AgB8Ni15 in Imm2, #44 was studied in DFT (LDA), where its density of states within about 0.4 eV of the Fermi level equals 0.621 states/eV per atom.

La2MnRh3Sb4 in C222, #21 was studied in BLYP, where its density of states within about 0.4 eV of the Fermi level equals 0.585 states/eV per atom, its spin polarisation near the Fermi level equals -3.92 % and its largest spin moment on one atom equals 3.697 μB.

Gold substituting for rhodium (Au_Rh) (next to 2 Al and 10 Rh) in AlRh7 in Fm-3m, #225 (1 of 28 replaced) was studied in OFR2, where its density of states within about 0.4 eV of the Fermi level equals 1.010 states/eV per atom.

Within DFT (LDA), Hf4S3Se4Te in P3m1, #156 is found to have a density of states within about 0.4 eV of the Fermi level of 0.188 states/eV per atom.

A neutral C interstitial in Hf10In3Sb3 in P-62m (32-atom cell) was studied in N12, where its density of states within about 0.4 eV of the Fermi level equals 0.636 states/eV per atom.

Within DFT (LDA), a neutral Nb-on-Cr antisite in Nb2Cr3Al in R-3m (24-atom cell) is found to have a density of states within about 0.4 eV of the Fermi level of 0.669 states/eV per atom.

Gallium substituting for cobalt (Ga_Co) in C2Ca2CoN2 in Ibam, #72 (1 of 4 replaced) was studied in mBEEF, where its density of states within about 0.4 eV of the Fermi level equals 0.218 states/eV per atom.

AlCa2Ga in Cmcm, #63 was studied in r2SCAN+SOC, where its density of states within about 0.4 eV of the Fermi level equals 0.558 states/eV per atom.

Within DFT-HSE06, Co substituting for Ru (site 4 of 7) in Ru7Ir5 in P3m1 (14.3% Co) is found to have a density of states within about 0.4 eV of the Fermi level of 0.662 states/eV per atom, a spin polarisation near the Fermi level of 2.54 %, a net spin moment of the cell of 2.154 μB and a largest spin moment on one atom of 2.352 μB.

Within DFT-r2SCAN, InPd2 in C2/m, #12 is found to have a density of states within about 0.4 eV of the Fermi level of 0.308 states/eV per atom.

LaNi4Sc in P6/mmm, #191 was studied in DFT-PBEsol, where its density of states within about 0.4 eV of the Fermi level equals 0.890 states/eV per atom, its spin polarisation near the Fermi level equals -1.38 % and its largest spin moment on one atom equals 0.064 μB.

Within optPBE-vdW, aluminum substituting for indium (Al_In) (site 3 of 3) in In5Sc3 in Cmmm, #65 (1 of 20 replaced) is found to have a density of states within about 0.4 eV of the Fermi level of 0.652 states/eV per atom.